HSE06 predicts that the AlAsIn2N2 (100) surface [Imm2, #44] (t_film = 9.2 Å) has an ionization energy of 5.6 eV. r²SCAN+rVV10 predicts that the (100) surface of Ca3N2 [C2/m] (12.1 Å film) has an ionization energy of 2.7 eV. PBEsol predicts that a film, in (010) orientation, of Al2GaN3 (parent-cubic {110} orientation, thickness of about 14 Å, with replacement of the outermost aluminum by boron) has an ionization energy of 5.8 eV. r²SCAN gives the (110) surface of K2LiInAs2 [Cmce] (4.9 Å film) an ionization energy of 3.3 eV. HSE06 gives the (110) surface of Ti3Te4 [C2/m] (3.6 Å film) an ionization energy of 4.5 eV. WC predicts that the (100) surface of GaAl4PSb4 [Imm2] (6.4 Å film) has an ionization energy of 4.9 eV. PBEsol predicts that the Cu2SeSiTe2 (010) surface [Cmc2_1, #36] (t_film = 3.5 Å) has an ionization energy of 4.8 eV. r²SCAN predicts that the Al2SrTe4 (100) surface [I422, #97] (t_film = 16.4 Å) has an ionization energy of 5.8 eV.